Simulation summary

Task: estimate the harmonic transition-state theory on optB88-vdW//rev-vdW-DF2 result for the reaction Ni(CH2CHCH2)2* → Ni(CH2CHCH2)(CH2CHCH)* + H* on Al/Ni-terminated NiAl(110) precovered with 6.4 CH3 per nm² (0.94 nm² cell) (remark: the same calculation in rev-vdW-DF2 missed its lab check on clean surfaces' barriers; the barrier may be far too high, as the path may not begin at the reactant's lowest pose; may be too fast, as any rise to the separated fragments isn't counted).
Answer: log10(kf/s⁻¹) at 200 °C -1.1, log10(kf/s⁻¹) at 300 °C 1.2, log10(kf/s⁻¹) at 400 °C 2.7 and log10 of the reactive sticking probability at 300 °C, assuming no blocking by the layer -8.6

Task: estimate the r²SCAN+rVV10 result for a surface Hf atom (bonded to 4 O and 2 F, and to F of the adsorbate; 1.0 Å below the adsorbate-free surface's top heavy atom) beside reacted ClF3 (split into ClF2 (on O) and F (on Hf)) on fluorinated monoclinic HfO2(001), with 7.6 bridging F per nm² (coverage 0.95 per nm²) (remark: one of several forms of this termination; the surface is metastable, as it has a lower form; other products may be lower).
Answer: min. Hf-O bond distance 2.03 Å, longest Hf–O bond length 2.32 Å, min. Hf-F bond distance 2.09 Å, longest Hf–F bond length 2.11 Å and Hf–F(ads) bond length 1.97 Å

Q: What does DFT-HSE06 give for the (Fe(Ga) + Li(Ga)) complex in β-gallium oxide [C2/m, no. 12] (charge +1, spin 3, on the Ga site with 4 O at a mean 1.84 Å and the Ga site with 6 O at a mean 2.00 Å, about C1 symmetry, nucleus: O with 2 Ga at 1.82 to 1.96 Å and 1 Fe at 1.97 Å, 1.97 Å from the atom with the most spin)?
A: The p-orbital spin population in the atom's PAW sphere is 0.115 electrons.

Task: estimate the LAK on r²SCAN geometries result for an O atom (bonded to 2 Ga and 1 Zn; 2.82 Å from the defect) at an O vacancy holding one H (charge +1; as H on metal; the missing O was bonded to 2 Ga and 1 Zn; nearest metals Ga at 2.0 Å, Ga at 2.0 Å, Zn at 2.6 Å, Ga at 3.1 Å and Ga at 3.3 Å) in amorphous Ga-Zn oxide (Ga:Zn = 5:1) (remark: such values missed their lab check; a learned potential made the glass).
Answer: ¹⁷O quadrupole coupling C_Q (eQV_zz/h) 5.19 MHz

Q: What does HSE06-D3(BJ)//r²SCAN+rVV10 give for the reaction Sc* + 3 F* + 2 NH3(g) → Sc vacancy + ScF3(NH3)2(g) at a top Sc atom (originally bonded to 6 F) on ScF3(100) (6-fold coordinated site) (surface area of 1.62 nm² per cell) (remark: not checked against measurements; includes a rearrangement of the surface; the vacancy's form may be peculiar to r2SCAN+rVV10)?
A: The energy of the overall reaction per atom removed is 2.57 eV.

Task: estimate the optB86b-vdW on r²SCAN geometries result for diffusion of interstitial Nb in Ti2AlN [P6_3/mmc, no. 194] (remark: not checked against measurements).
Answer: migration barrier within the (001) plane 0.51 eV and dissolution energy of Nb at the rate-limiting saddle point (reference: bulk niobium) 3.81 eV

Task: estimate the rev-vdW-DF2 result for Mg_5 on fully CH3-terminated Si(111) (one CH3 on each top Si atom) (lowest-energy isomer identified, without surface reaction) (remark: the same calculation in r2SCAN+rVV10 missed its lab check; a larger cell may hold a lower, longer shape).
Answer: energy per atom to break the cluster up completely into isolated adatoms on the surface 0.24 eV, binding energy of one atom to the rest of the adsorbed cluster, relative to an isolated adatom (positive if bound) 0.27 eV, E_form per atom (vs. bulk metal) 1.01 eV, binding energy per atom relative to free atoms (positive = bound) 0.36 eV and energy to split into supported clusters of 3 and 2 atoms 0.76 eV

Q: What does r²SCAN on r²SCAN+rVV10 geometries give for a Ru atom (bonded to 7 C, and to Ta of the surface) of intact adsorbed Ru(EtCp)2 on distorted, bare (100) slab of cubic TaN (surface coverage 0.65 nm⁻²) (remark: the thin slab distorts; the surface is metastable, as it has a lower form; a lower magnetic state wasn't used; partly dissociated, with a bond stretched by over 18%; a bond of the surface opens)?
A: The Bader charge on Ru in the ground state is 0.06 e, the Bader atomic charge q(Ru) in the core-hole final state, hole charge counted is -0.18 e and the screening electrons gained by the adsorbate with the core hole (Bader count, which overstates charge transfer) is 0.99.